First-principles data

| compound | space group | system | method | result |
|---|---|---|---|---|
| orthorhombic PdPt3Mo2 | #25 | -1% equibiaxial strain in (001) | EAM (force field) | energy relative to the unstrained cell 2.543 meV/atom; mean in-plane stress, positive in tension -2.656 GPa |
| MoS2 (molybdenum(IV) sulfide) | - | sheet | LAK | electron affinity 4.55 eV |